## monoclinic Mg₃ScZr₂ [C2/m], neutral Sc_Zr center (next to 5 Mg, 1 Sc and 6 Zr), relative to the pure elements, supercell of 36 atoms
PBEsol results
formation enthalpy: -0.05 eV

## La2MoO5 [I4/m], Sb substituting for Mo, 1 in 4
vdW-DF-cx results
remark: doubtful: it includes the strain energy of another functional's geometry
substitution energy: 2.83 eV

## NbMn₂S₆, O_S center (next to 1 Mn and 2 Nb) in a sheet, substitution level 1/18
PBEsol results
maximum site-projected spin moment: 2.593 μ_B

## trigonal MoReS₂Te₂ [P3m1], Nb_Re center (site 1 of 2), substitution level 1/6
r2SCAN+D3(BJ) results
substitution energy: -3.63 eV

## Au₃In₃Sn₂, thin film exposing the (110) face, approximately 10 Å in thickness, {110}-oriented in the parent tetragonal frame, antimony in place of the outermost indium
r²SCAN results
electron work function: 4.54 eV

## trigonal SnPt₃S₄Se₄ [P3̄m1], Te_S center (site 1 of 2), substitution level 1/16
r2SCAN+D3(BJ) results
substitution energy: 0.26 eV

## Ga4As3Sb [Pm]
GFN1-xTB (tight binding) results
average volume per atom: 25.3 A^3/atom

## tetragonal BaNb₇O₉ [P4/mmm], Zr_Nb center (site 3 of 3), substitution level 1/14
r²SCAN results
lattice parameter a: 4.211 angstrom
c: 12.48 angstrom
mean dopant–neighbour distance over the 4 closest atoms: 2.159 angstrom
relative change in volume per atom: 0.759 %

## Ru2Cl5Br [Amm2], Se substituting for Cl (site 1 of 3), 1 in 20
r²SCAN results
electronic density of states near the Fermi level (within about 0.4 eV): 0.669 states/eV per atom

## orthorhombic ordered Sc₃Te₀.₅Se₀.₅ [Amm2]
HSE06 results
polycrystalline shear wave velocity: 2.881 km/s
elastic Debye temperature θD: 338.8 K

## hexagonal BaSi₄O₉ [P6̄c2], Br_O center (2-fold site), substitution level 1/18
HSE06 results
c: 9.410 angstrom
mean dopant–neighbour distance over the 2 closest atoms: 2.503 angstrom
relative change in volume per atom: 5.720 %

## tetragonal RhCo₄Al₅ [P4/mmm]
PBEsol results
bulk elastic modulus: 197 GPa

## rhombohedral Co₃Cu [R3̄m], (112̄0) slab, 7.4 Å thick film
AM05 results
electronic density of states near the Fermi level (within about 0.2 eV): 1.062 states/eV per atom
spin polarization near EF: -71.34 %
maximum site-projected spin moment: 1.842 μ_B

## WCr2 [P63/mmc], (10-10) surface, 12.4 Å film
r²SCAN results
γ_surf: 3.41 J/m^2

## GeO2 [Cc], (010) surface, 8.9 Å film
PBEsol results
remark: doubtful: the cell isn't fully relaxed
γ_surf: 0.66 J/m^2

## tetragonal In₂SnSe [I4̄2d], (110) slab, 4.5 Å thick film
r²SCAN results
average nearest-neighbour interatomic distance: 2.717 angstrom
film thickness t from the outermost nuclear positions: 3.735 angstrom
smallest interatomic separation: 2.633 angstrom

## wurtzite magnesium telluride
DD-RSH-CAM results
calculated largest energy gap near the Fermi level: 3.728 eV
calculated HOMO-LUMO energy gap ΔEHL: 3.728 eV
observed: band gap = 3.49 eV (β, wurtzite, direct)

## orthorhombic PdAg₂ [Pnma], neutral V_Ag center (site 1 of 2), cell size N_atoms = 36
PBEsol results
electronic density of states near the Fermi level (within about 0.4 eV): 0.381 states/eV per atom

## Mn₂Hg₅, thin film exposing the (100) face, thickness ≈ 10 Å
PBEsol results
electronic density of states near the Fermi level (within about 0.2 eV): 0.618 states/eV per atom
spin polarization near EF: -44.82 %
maximum site-projected spin moment: 3.940 μ_B

## orthorhombic Mg₆Sn₅Bi [Immm], (001) slab, 14.5 Å thick film
PBEsol results
calculated band gap: 0.00 eV

## triclinic HfSnSe₄ [P1̄]
rVV10 results
remark: doubtful: it relaxed to a cell whose proportions differ from the given one's by over 8%
average volume per atom: 27.0 A^3/atom

## TaPd [P4/nmm]
rev-vdW-DF2 results
electronic density of states near the Fermi level (within about 0.4 eV): 0.605 states/eV per atom

## trigonal CaPb₂Te₃ [P3̄m1]
HSE06 results
calculated lowest direct bandgap: 1.624 eV

## tetragonal Y₅Ag [P4/mmm], (110) slab, 5.0 Å thick film
PBEsol results
electron work function: 2.87 eV